compound  space group  system  functional  remark  surface formation energy [J/m2]  measured
Zr$_5$Pb$_3$Sb(11$\bar{2}$2)  P6$_3$/mcm  terminated by Pb over 2 Zr  r²SCAN  -  1.14  -
Ti2Pt2GaSb  I-42d  (101) surface, ending in half a plane of Pt over TiSb, Pt and TiGa  r²SCAN  -  1.83  -
BeSiSb2  I-42d  (110) surface, ending in Sb over BeSi  r²SCAN+rVV10  -  0.96  -
SbTe2Se6  C2/m  (10-1) surface, ending in Se over Se, Te, Se and Sb  r²SCAN+rVV10  -  0.32  -
RbH$_2$PO$_3$(0 1 0)  P2$_1$/c  terminated by H (out of H$_2$O) over Rb (out of RbO), a half layer of P$_2$O$_2$, O (out of RbO), 2 H, O, HO (out of H$_2$O) and O  r²SCAN  -  0.19  -
Zr$_6$NiBi$_2$(10$\bar{1}$0)  P$\bar{6}$2m  terminated by Zr over Bi  r²SCAN  -  1.38  -
BaPd$_2$Se$_4$(0 0 1)  P2$_1$/m  terminated by BaSe over Se  r²SCAN+rVV10  -  0.72  -
Ga$_2$SiSe(0 0 1)  I$\bar{4}$2d  terminated by a half layer of Ga over SiSe  r²SCAN  -  0.99  -
ordered Mg$_{0.25}$Cd$_{0.75}$Te(0 0 1)  I$\bar{4}$2m  terminated by a half layer of Cd over 2 Te  r²SCAN+rVV10  -  0.46  -
C$_{15}$H$_{12}$CoN$_6$O$_3$(1 0 0)  P$\bar{1}$  terminated by N (out of CNH$_2$) over N, C (out of C$_3$NH), C, C, 2 C, H, C$_2$NH (out of C$_3$NH), C, C, NH, CH$_2$ (out of CNH$_2$) and H  r²SCAN+rVV10  -  0.27  -
SrZnCr(PO$_4$)$_2$(0 0 1)  P$\bar{1}$  terminated by Sr over O  r²SCAN+U  -  0.74  -
SrTiO$_3$(1 2 1)  Imma  terminated by O over SrTiO  r²SCAN  -  1.24  -
U2N2Se  P-3m1  (01-11) surface, ending in N over U  r²SCAN  -  0.83  -
AgMg2AlTe4  I-42m  (001) surface, ending in half a plane of Mg over 2 Te  r²SCAN+rVV10  -  0.53  -
Ca$_4$Mn$_2$O$_7$(2 0 1)  Cmce  terminated by CaO over 2 O, Ca, Mn and O  r²SCAN+U  -  1.22  -
CsCl-type MgPd(1 1 0)  Pm$\bar{3}$m  terminated by MgPd over MgPd  r²SCAN  -  1.19  -
L12 ZrAl3  Pm-3m  (110) surface, ending in half a plane of Al over ZrAl  r²SCAN  -  1.53  -
In$_2$GeSe$_4$(1 1 0)  C2/m  terminated by a half layer of Ge over Se  r²SCAN+rVV10  -  0.42  -
BaNb$_2$O$_6$(1 1 0)  C222$_1$  terminated by 2 O over Ba  r²SCAN  -  1.15  -
shandite-type Ni3Sn2S2  R-3m  (10-11) surface, ending in half a plane of NiSn over S  r²SCAN  -  0.80  -
ordered ZnSe$_{0.2}$S$_{0.8}$(0 0 1)  I$\bar{4}$m2  terminated by a half layer of Zn over S, Zn, S, Zn and Se  r²SCAN  -  0.77  -
Y$_3$Rh$_3$Ga$_8$(1 0 0)  Immm  terminated by Y$_3$Rh$_3$Ga$_8$ over Y$_3$Rh$_3$Ga$_8$  r²SCAN  -  1.45  -
Mn3Co4Ge  I4/mmm  (114) surface, ending in Mn3Co4Ge over Mn3Co4Ge  r²SCAN  -  2.23  -
Cs$_6$Cr$_2$O$_7$(1 0 $\bar{2}$)  P2$_1$/c  terminated by CsO over Cs  r²SCAN+U  The ionisation energy lies outside the usual range, so it may be wrong  0.22  -
PdCrO$_2$(10$\bar{1}$1)  R$\bar{3}$m  terminated by a half layer of Pd over O  r²SCAN  -  1.98  -
Ga2SeS  P-3m1  (0001) surface, ending in Se over Ga  r²SCAN+rVV10  -  0.13  -
Ho$_2$Al(1 0 1)  Pnma  terminated by Al over Ho and 2 Ho  r²SCAN  -  1.25  -
alpha-P$_3$N$_5$(1 0 0)  C2/c  terminated by N over PN  r²SCAN  -  0.91  -
Bi$_2$Se$_3$(1 0 $\bar{1}$)  P2$_1$/m  terminated by Se over Se and Bi  r²SCAN+rVV10  -  0.35  -
Y2PdGa  P21/m  (001) surface, ending in Y over Ga  r²SCAN  -  1.26  -
Ba$_4$BiO$_6$(11$\bar{2}$0)  R$\bar{3}$c  terminated by Ba$_2$O$_2$ over Ba  r²SCAN  -  0.63  -
β-quartz SiO$_2$(11$\bar{2}$2)  -  terminated by O over Si  r²SCAN  -  2.50  SiO2 (amorphous): mean surface energy = 0.259 J/m² (296 K, surface enthalpy, dried precipitated silica gel, heat of solution calorimetry)